Li2MgZnH6 [R3] / vdW-DF2 / hole effective mass m_h* harmonically averaged over directions: 2.518 m_0 / highest zone-center phonon frequency of the computed cell: 1455 cm^-1
CdSbSe3 [R-3] / r2SCAN+D3(BJ) / hole effective mass m_h* harmonically averaged over directions: 0.692 m_0
Cs2K2Cd2Te3Se [C2] / DFT-r2SCAN (remark: doubtful) / hole effective mass m_h* harmonically averaged over directions: 1.135 m_0
ordered NaLi₂As₀.₅Sb₀.₅ [Pmm2, no. 25] / TASK / hole effective mass m_h* harmonically averaged over directions: 0.458 m_0
Ag₂ZnSiS₂TeSe [P1, no. 1] / mBJ / hole effective mass m_h* harmonically averaged over directions: 1.058 m_0
BaCa₂Bi₂ [P3̄m1, no. 164] / DFT-PBEsol / hole effective mass m_h* harmonically averaged over directions: 0.309 m_0 / G_VRH: 16.25 GPa / VRH Young's modulus: 41.11 GPa / single-crystal elastic constant C11: 50.66 GPa / single-crystal elastic constant C12: 22.51 GPa
PbZn4Se5 [Imm2] / DFT-PBEsol (remark: doubtful) / hole effective mass m_h* harmonically averaged over directions: 0.653 m_0
TiSi₄C₅ [I4̄m2, no. 119] / mBEEF (remark: doubtful) / hole effective mass m_h* harmonically averaged over directions: 0.608 m_0